Computed values

compound  case  method  remark  energy of the proposed path's top above the adsorbed reactant [eV]
Ir(cyclo[C(CHCH$_3$)CHCHCHCH])(chd)* dissociation on Ir(211) (forming Ir(chd)* + cyclo[C(CHCH$_3$)CHCHCHCH]*)  chd: 1,3-cyclohexadiene  r2SCAN+rVV10//rev-vdW-DF2  the same calculation in rev-vdW-DF2 missed its lab check; an earlier saddle may be higher; no saddle, and the path may rise further  0.17